Compound  Space group  System  Functional  Remark  Substitution energy [eV]
Mg2SiO4  P-3m1  Ga substituting for Si, 1 in 6  HSE  -  6.37
Ba2Pt4Ga3Sb  C222  Sr substituting for Ba, 1 in 6  SevenNet-0 (machine-learned potential)  -  -0.02
RbICl  P-1, no. 2  K at the Rb position, substituted fraction x = 1/10  MACE-MPA-0 (machine-learned potential)  -  0.04
Si7C5Ge2  Imm2  Sn incorporated on the Ge sublattice (Sn(Ge)), sublattice concentration 1/4  r2SCAN+SOC  doubtful: it includes the strain energy of another functional's geometry  0.95
hexagonal V5Si3  -  Nb incorporated on the vanadium sublattice (Nb(V)) (15-fold site), sublattice concentration 1/20  r²SCAN  doubtful: the cells may be in different spin or electronic states, so their differences needn't come from the stated change  -0.25
SrLa3Zn2  P4/mmm  Cu substituting for Zn, 1 in 8  GGA-PBEsol  -  0.47
L12 TiPd3  Pm-3m  V substituting for Ti, 1 in 8  MACE-MPA-0 (machine-learned potential)  -  1.58
Fe3O4  Amm2  Sc incorporated on the Fe sublattice (Sc(Fe)) (site 1 of 2), sublattice concentration 1/18  HSE  doubtful: it includes the strain energy of another functional's geometry  -6.32
VTaC2  P3  Nb substituting for Ta (site 3 of 3), 1 in 9  HSE  doubtful: it includes the strain energy of another functional's geometry  0.13
HfZrC  P3m1  O incorporated on the C sublattice (O(C)), sublattice concentration 1/9  MACE-MPA-0 (machine-learned potential)  -  -3.54
Mg2AuAg  Fm-3m  Pd incorporated on the Au sublattice (Pd(Au)), sublattice concentration 1/16  PET-OMat-S (machine-learned potential)  -  -0.20
Hf3Ti5Si8  Pm  Ga incorporated on the Si sublattice (Ga(Si)) (site 4 of 8), sublattice concentration 1/16  r²SCAN  -  0.51
W3MoS7Te  P3m1  Bi incorporated on the Te sublattice (Bi(Te)), sublattice concentration 1/4  HSE06+D3(BJ)  -  1.42
Rb2PdSe2  Immm  Ba incorporated on the Rb sublattice (Ba(Rb)), sublattice concentration 1/16  HSE  doubtful: it includes the strain energy of another functional's geometry  -0.79
A15 Cr3Ir  -  Ta incorporated on the Cr sublattice (Ta(Cr)), sublattice concentration 1/24  r2SCAN+rVV10  -  -0.48
rhombohedral V2O3  -  Pb incorporated on the vanadium sublattice (Pb(V)), sublattice concentration 1/16  GGA-PBEsol  doubtful  5.28
D0c Pt3Al  -  Pb incorporated on the Pt sublattice (Pb(Pt)) (site 1 of 2), sublattice concentration 1/24  r²SCAN  -  1.37
Ti2CoCu3Al2  Pm  Ga incorporated on the Al sublattice (Ga(Al)) (5-fold site), sublattice concentration 1/8  HSE  -  0.10
SnPt4S10  P-1  In incorporated on the Pt sublattice (In(Pt)) (site 2 of 2), sublattice concentration 1/8  GGA-PBEsol  doubtful: it includes the strain energy of another functional's geometry  0.62
Rb2SeF4Br2  I4/mmm  Ba substituting for Rb, 1 in 8  mBEEF  doubtful: it includes the strain energy of another functional's geometry  -2.27
TaS2  R-3m  Mn incorporated on the Ta sublattice (Mn(Ta)), sublattice concentration 1/8  PET-OMat-S (machine-learned potential)  doubtful: it includes the strain energy of another functional's geometry  1.53
AgCuGa4  P4/mmm  Pb substituting for Ag, 1 in 4  TM  doubtful: it includes the strain energy of another functional's geometry  0.75
ZrIBr2  Amm2  S incorporated on the Br sublattice (S(Br)) (site 1 of 3), sublattice concentration 1/16  PET-OMat-S+D3(BJ) (machine-learned potential)  -  0.23
NiAg2Al5  R3m  Au incorporated on the Ag sublattice (Au(Ag)) (next to 6 Ag and 6 Al), sublattice concentration 1/8  HSE  -  -0.53